Simulation summary

[HSE06 hybrid DFT] monoclinic ZrO2 (No. 14), carbon–vacancy complex (CO–VO), charge -1, spin 1/2, on the O site with 4 Zr at a mean 2.21 Å and the O site with 3 Zr at a mean 2.09 Å, about C1 symmetry, nucleus: Zr with 5 O at 2.11 to 2.20 Å and 1 C at 2.12 Å, 4.15 Å from the atom with the most spin (remark: hardly checked against measurements for such a metal; much of the isotropic part may be the PAW potential's error; the isotropic part is numerically unsure by about 3 MHz; the orbital term is left out, and may be large; the isotropic part lacks core polarization): ⁹¹Zr isotropic hyperfine coupling constant = -6.18 MHz
[DD-PBE0 on HSE06 geometries] HfZrO4 (Pc), F on O's site, polar orthorhombic phase, Hf and Zr in alternate (001) planes, charge 0, spin 1/2, on the O site with 1 Hf and 2 Zr at a mean 2.11 Å, about C1 symmetry, nucleus: Zr with 6 O at 2.11 to 2.39 Å and 1 F at 2.20 Å, with the most spin (remark: hardly checked against measurements for such a metal; much of the isotropic part may be the PAW potential's error; the isotropic part is numerically unsure by about 3 MHz; the orbital term is left out, and may be large; the isotropic part lacks core polarization): ⁹¹Zr isotropic hyperfine coupling constant = 90.6 MHz